Computed values

1. amorphous In-Zn-O with In:Zn = 5:1, In atom (bonded to 6 O; 2.88 Å from the defect) at interstitial H (charge -1; as a hydroxyl; nearest metals In at 2.7 Å, In at 2.8 Å, In at 2.8 Å, In at 2.8 Å and In at 2.9 Å): r2SCAN (remark: not checked against measurements; a learned potential made the glass; metals trap two of the electrons, and in HSE06 such forms are almost never as stable as charge +1; includes a lasting rearrangement of the glass; without the cell's charged background, about 0.2 eV higher per unit of positive charge; with the core hole its sign may differ) initial-state ΔBE(In 1s) vs. the In mean in the defect-free film 0.06 eV, initial-state ΔBE(In 1s) vs. the same atom without the defect 0.15 eV